Simulation summary

hexagonal Ru (#194), Si-F complex (substitutional Si and off-center substitutional F on two Ru sites), 96-site cell, d_pair = 3.46 Å, site-to-site distance 3.79 Å, 2 host neighbors in common, CN(F–Ru) = 3
functional: PBEsol on rescaled r2SCAN geometries
remark: the same calculation in r2SCAN missed its lab check on indium's pairs in Cu and Ag; may include binding to the vacancy beside F; the interaction reaches far, so further shells and periodic images may matter
E_bind (> 0 attractive, < 0 repulsive): -0.018 eV

orthorhombic NiSi (#62), C_Ni–N_Ni defect pair, with both C and N off-center,, MnP structure, supercell with 96 sites, pair separation 5.17 Å, site-to-site distance 4.08 Å, no shared host neighbours, C with 4 Si and 1 Ni neighbours, N with 3 Si and 1 Ni
functional: DFT (r2SCAN)
remark: not checked against measurements; may include binding to the vacancies beside the guests; the interaction reaches far, so further shells and periodic images may matter
E_bind (> 0 attractive, < 0 repulsive): 0.159 eV

Mo (Im-3m), W-H pair (W on Mo's site and interstitial H), 108-site supercell, 4.80 Å apart, sharing no host neighbours, H beside 4 Mo
functional: RPBE on rescaled r2SCAN geometries
remark: not checked against measurements
E_bind (> 0 attractive, < 0 repulsive): 0.003 eV

cubic Cu (#225), substitutional Zn-Cl pair (both on Cu sites), 108-site cell, d_pair = 2.87 Å, site-to-site distance 2.53 Å, 4 host neighbors in common
functional: PBEsol on rescaled r2SCAN geometries
remark: the same calculation in r2SCAN missed its lab check on indium's pairs in Cu and Ag
E_bind (> 0 attractive, < 0 repulsive): 0.002 eV

lone cesium adatom on suspended monolayer 1H-WS2 with one W vacancy and its entire first S coordination shell of six atoms also vacant
functional: r2SCAN+rVV10
remark: this method missed its lab check; the empty opening is metastable
−ΔE_ads at the most stable site, relative to the free atom: 3.77 eV
transition-state energy for penetration relative to the free atom: -1.90 eV
relative energy of the deepest site (zero: Cs atom in its bulk): -2.99 eV
formation energy of the pass-through transition state, referenced to bulk Cs: -1.12 eV
most favourable site energy, adatom on the perfect sheet taken as zero: -2.08 eV
transition-state energy for passing through the sheet, relative to an adatom on the pristine sheet: -0.20 eV

cubic Rh (#225), Cu_Rh + C_i defect complex, supercell of 108 sites, pair distance 3.32 Å, 3 shared host neighbours, C with 6 neighbouring Rh
functional: PBEsol on rescaled r2SCAN geometries
remark: not checked against measurements
E_bind (> 0 attractive, < 0 repulsive): 0.150 eV

one B atom on free-standing monolayer h-BN with a four-atom hole (one B and its three neighbours)
functional: HSE06-D3(BJ) on r2SCAN+rVV10 geometries
remark: barely checked against measurements
energy required to remove the atom from its most stable site to the free-atom state: 4.07 eV
energy of the most stable site referenced to the pristine-sheet adatom: -3.47 eV